formula; symmetry; functional; N_5d(EF) of Ce in states/(eV·Ce atom); N_4f(EF) of Ce in states/(eV·Ce atom); N_5d(EF) of Pr in states/(eV·Pr atom); N_5d(EF) of Pm in states/(eV·Pm atom); N_2p(EF) of N in states/(eV·N atom)
CePr3Pm2N6; C2/m; DFT-r2SCAN; 0.14; 1.02; 0.29; 0.24; 0.038